Calculated properties

formula, system, method, remark, ²H quadrupole coupling constant C_Q [MHz], quadrupole asymmetry parameter η
a-InGaO (In:Ga = 1:1), "H atom (of a hydroxyl; nearest O at 1.002 and 1.54 Å; its O has Ga at 1.94 Å (which has 6 O), In at 2.09 Å (4 O)) at interstitial H (charge -1; as a hydroxyl; nearest metals Ga at 2.3 Å, In at 2.6 Å, In at 2.7 Å, Ga at 2.7 Å and Ga at 2.7 Å)", HSE06 on r2SCAN geometries, "such values missed their lab check, which had only other elements; a learned potential made the glass; metals trap two of the electrons, and in HSE06 such forms are almost never as stable as charge +1; includes a lasting rearrangement of the glass", 0.182, 0.16